First-principles data

According to rev-vdW-DF2, substitutional P at the Al site 5.5 Å below the Al-terminated γ-TiAl(110) surface (reference cell for Miller indices: 4 atoms) (remark: this method missed its lab check on pure metals) has a P-on-Al defect formation energy E_f (chemical potentials: gas-phase PH3 − 3/2 H2 for P, elemental solid for Al) of -0.83 eV. At the r2SCAN+rVV10 on rescaled rev-vdW-DF2 geometries level, Co/Si-terminated CoSi(100) with one Si atom in the outermost plane replaced by Ge (remark: the same calculation in rev-vdW-DF2 missed its lab check on pure metals; the slab may have a lower magnetic state; the clean slab may be magnetic) shows a substitution energy E_sub (Ge on the Si site, elemental solid reference states) of 0.28 eV. At the r²SCAN level, an Cu atom occupying an Zr site in amorphous Ru50Zr50 (average over sites) (remark: not checked against measurements; a learned potential made the glass; only 1 site gave a value) shows a substitution energy with bulk Cu and bulk Zr as reference states of 1.81 eV. At the BEEF-vdW on rescaled rev-vdW-DF2 geometries level, one chlorine atom incorporated on the molybdenum sublattice of tetragonal MoSi2 at 3.1 Å below the silicon-terminated (112) face (Cl moves off-site on relaxation) (remark: the same calculation in rev-vdW-DF2 missed its lab check on pure metals) shows an incorporation energy of Cl in place of Mo (Cl supplied by gaseous HCl minus ½ H2, displaced atom going to crystalline Mo) of 5.95 eV and an energy change on moving the impurity to this site from an equivalent site 5.0 Å below the surface of -0.96 eV.